Calculated properties

monoclinic HfO2 (space group P21/c), S on O's site next to W on Hf's site, charge 0, spin 1, on the O site with 3 Hf at a mean 2.08 Å, about C1 symmetry, nucleus: Hf with 7 O at 2.04 to 2.23 Å, 3.49 Å from the atom with the most spin; HSE06; net spin on the atom (in its Voronoi cell) 0.003 electrons; net d spin on the atom (in its PAW sphere) 0.002 electrons
alpha-GaN, Mn-Ca pair (Mn_{Ga}–Ca_{Ga}), net magnetization 4 μB (q = -1), 5 μB (q = -2); HSE06 (remark: the pair isn't bound at some charges; from an extrapolated curve; such barriers missed their lab check, and real ones can be far lower); classical capture barrier from the configuration-coordinate curves (hole capture at charge -2) 1.60 eV
amorphous oxide of In and Zn in the atomic ratio 1:2, O atom (bonded to 3 In and 1 Zn; 2.71 Å from the defect) at an O vacancy holding two H (charge +2; as one H on metal and a hydroxyl; the missing O was bonded to 1 In and 3 Zn; nearest metals Zn at 1.7 Å, In at 1.9 Å, Zn at 2.2 Å, Zn at 2.7 Å and In at 3.3 Å); r2SCAN (remark: not checked against measurements; a learned potential made the glass; without the cell's charged background, about 0.2 eV higher per unit of positive charge; with the core hole its sign may differ); initial-state O 1s binding-energy shift (relative to its element's mean in the defect-free film) 0.30 eV; initial-state O 1s binding-energy shift (relative to the same atom without the defect) 0.08 eV
N2 adsorbed on the (111) surface of iridium precovered with 1.9 hfac per nm², 1.61 nm² cell, hfac: hexafluoroacetylacetonate; optB88-vdW//rev-vdW-DF2 (remark: the same calculation in rev-vdW-DF2 missed its lab check on clean surfaces; the clean surface's cell may differ in width); change in adsorption energy from the clean surface (positive if weaker) 0.13 eV